Computed values

| formula | space group | system | method | remark | result |
|---|---|---|---|---|---|
| NbMoSSe3 | P3m1 | neutral Nb monovacancy, 24-atom cell | GFN1-xTB (tight binding) | doubtful: it relaxed to a cell whose proportions differ from the given one's by over 8% | DOS within ~0.4 eV of E_F 0.597 states/eV per atom |
| ordered Hf0.25Zr0.75N | P-3m1 | - | LDA (VWN) | - | DOS within ~0.4 eV of E_F 0.261 states/eV per atom |
| ZrMoSe2Te2 | P3m1 | - | DFT-PBEsol | - | DOS within ~0.4 eV of E_F 0.453 states/eV per atom |
| Co3Ni2Si10 | P-1 | - | DFT-PBEsol | - | DOS within ~0.4 eV of E_F 0.223 states/eV per atom |
| ordered Si0.5Ge0.25Sn0.25 | R3m | - | LAK | - | DOS within ~0.4 eV of E_F 0.033 states/eV per atom |
| MoN | P63/mmc | - | DFT (LDA) | doubtful: the average over energy may be far from the value at the Fermi level itself, and can even change the other way | DOS within ~0.4 eV of E_F 0.424 states/eV per atom |
| Si2GeC | P-4m2 | - | DFT (LDA) | - | DOS within ~0.4 eV of E_F 0.186 states/eV per atom |
| Sr2CuAsO6 | Fm-3m | neutral Cu monovacancy, 40-atom cell | DFT-PBE | doubtful | DOS within ~0.4 eV of E_F 0.656 states/eV per atom |
| PdSbSe | P213 | - | PW91 | - | DOS within ~0.4 eV of E_F 0.384 states/eV per atom |
| Ta5V | P2/m | - | DFT-PBE | - | DOS within ~0.4 eV of E_F 1.361 states/eV per atom |
| HfZr3Sn4Te16 | - | sheet | DFT (LDA) | - | DOS within ~0.4 eV of E_F 0.422 states/eV per atom; ΔE_mix vs. isostructural 2D ZrSnTe4 and 2D HfSnTe4 -0.071 meV per atom |
| LaRu2Al2B | P4/mmm | neutral Ru-on-Al antisite, 24-atom cell | DFT-PBEsol | - | DOS within ~0.4 eV of E_F 0.549 states/eV per atom |
| W3TaS7Se | P3m1 | P replacing S (site 5 of 7), 14.3% P | DFT (LDA) | - | DOS within ~0.4 eV of E_F 0.282 states/eV per atom |
| MgZn2As2P4 | P-42m | neutral As-on-Mg antisite, 36-atom cell | DFT (r2SCAN) | - | DOS within ~0.4 eV of E_F 0.275 states/eV per atom |
| MoRu7 | Cmm2 | Pb replacing Mo, 1 in 4 | DFT-PBE | - | DOS within ~0.4 eV of E_F 0.806 states/eV per atom |
| Li3Cu2O4 | C2/m | neutral interstitial N atom, 27-atom cell | DFT-PBEsol | - | DOS within ~0.4 eV of E_F 0.215 states/eV per atom; spin polarisation of the electronic states near the Fermi level 42.66 %; net magnetic moment of the simulation cell (spin only) 1.961 Bohr magnetons; maximum local spin moment 0.349 Bohr magnetons |
| WAl5 | P6322 | - | r2SCAN+rVV10 | - | DOS within ~0.4 eV of E_F 0.174 states/eV per atom |
| CrMoCN | P-6m2 | O replacing C, 1 in 8 | DFT-PBEsol | - | DOS within ~0.4 eV of E_F 0.454 states/eV per atom |
| HfTi5N6 | P2/m | Pb replacing Ti (site 3 of 3), 10% Pb | DFT-PBEsol | - | DOS within ~0.4 eV of E_F 0.393 states/eV per atom |
| B2 ScCu | Pm-3m | neutral Sc-on-Cu antisite, 32-atom cell | DFT-PBE | - | DOS within ~0.4 eV of E_F 0.928 states/eV per atom |
| ScVB4 | Pmmm | - | revPBE | - | DOS within ~0.4 eV of E_F 0.238 states/eV per atom |
| TaMo3S6Se2 | Imm2 | - | r2SCAN+rVV10+SOC | doubtful | DOS within ~0.4 eV of E_F 0.223 states/eV per atom |
| Hf2Mo2C3 | R3m | neutral interstitial B atom, 28-atom cell | DFT-PBE | - | DOS within ~0.4 eV of E_F 0.463 states/eV per atom |
| ordered Sn0.5Ge0.25Si0.25 | P3m1 | - | DFT (r2SCAN) | - | DOS within ~0.4 eV of E_F 0.115 states/eV per atom |
| MoSeTe | Pm | - | r2SCAN+D3(BJ) | - | DOS within ~0.4 eV of E_F 0.292 states/eV per atom |
| PtNiSi2 | Pm | neutral Pt monovacancy (site 3 of 3), 24-atom cell | DFT (r2SCAN) | - | DOS within ~0.4 eV of E_F 0.292 states/eV per atom |
| Ti3WAl8 | Amm2 | - | DFT-PBE | - | DOS within ~0.4 eV of E_F 0.518 states/eV per atom |
| PtNi3Ge2Si2 | Pm | neutral Si-on-Ni antisite (site 1 of 3), 32-atom cell | DFT-PBE | - | DOS within ~0.4 eV of E_F 0.359 states/eV per atom |
| CsHg2 | Fd-3m | Sn replacing Hg, 6.25% Sn | DFT (r2SCAN) | doubtful | DOS within ~0.4 eV of E_F 0.629 states/eV per atom |
| Mo2CuAl5 | P4/mmm | Hg replacing Al (next to 6 Al, 2 Cu and 4 Mo), 10% Hg | DFT (r2SCAN) | doubtful | DOS within ~0.4 eV of E_F 0.256 states/eV per atom |
| PdAu2Ag2Sb | P-4m2 | - | DFT (r2SCAN) | - | DOS within ~0.4 eV of E_F 0.380 states/eV per atom |
| TiTaO4 | Cmmm | neutral Ti-on-Ta antisite, 24-atom cell | DFT-PBEsol | doubtful | DOS within ~0.4 eV of E_F 0.431 states/eV per atom; spin polarisation of the electronic states near the Fermi level 36.15 % |